Calculated properties

## Ti5In4 (No. 139), sheared by +2.25% between the [100] and [001] axes
PET-OMat-S (machine-learned potential) results
strain energy Es: -0.287 meV per atom
shearing stress (τ): 1.248 GPa

## Cs3TaSe3Te (No. 36)
HSE06 results
calculated Eg: 2.88 eV

## Ag2HgSiSe2Te2 (Pm), -2.4% uniaxial strain along [001]
r2SCAN results
strain energy Es: 2.034 meV per atom
uniaxial stress (+ tensile, − compressive): -0.922 GPa

## HfCr3Al2C2 (P3m1)
PET-OMat-S (machine-learned potential) results
bulk modulus K: 143 GPa

## Al2PbZrO6 (No. 146)
r2SCAN results
atomic volume: 10.8 Å3/atom

## Ga2Al2B3N7 (No. 160)
r2SCAN results
electron band mass: 0.45 m₀

## YVO4 (No. 141), biaxial ε∥ = +2%, (100) plane
HSE06 results
lattice parameter c: 6.395 Å
crystallographic density Dx: 4.137 g cm⁻³
average nearest-neighbor distance: 1.802 Å
minimum distance from V to its nearest neighbors: 1.703 Å
first-shell V bond distance (max.): 1.710 Å
(100) out-of-plane strain: -1.097 %
expt.: unstrained YVO4 (I41/amd): density 4.22 g/cm³ (298 K); unstrained YVO4 (zircon, I41/amd): a = 7.123, c = 6.291 Å

## MgLaNi2Al2 (No. 164)
r2SCAN results
enthalpy of formation: -0.43 eV/atom

## Pt6SiSb (No. 123)
BLYP results
atomic volume: 17.2 Å3/atom

## FeIrPt6 (No. 139), biaxial ε∥ = +1%, (001) plane
PBEsol results
mean density of states in a window of roughly ±0.2 eV centred on EF: 0.906 states/eV per atom
DOS spin polarization near EF: 11.27 %
highest spin moment of any atom: 3.134 μB
E_MAE (easy axis > 0): -0.398 meV per atom
magnetocrystalline anisotropy energy density (positive for an easy axis): -4.352 MJ/m³
orbital contribution to the magnetic moment of the most magnetic element: 0.073 μB

## Nb3TaTi4 (No. 123), constrained to the Nb3TaMo4 lattice
PBEsol results
mean density of states in a window of roughly ±0.2 eV centred on EF: 1.807 states/eV per atom

## VReNbS6 (No. 8)
rev-vdW-DF2 results
atomic volume: 17.6 Å3/atom